CuCrSe2 in R3m / r²SCAN / E_form -0.6 eV atom⁻¹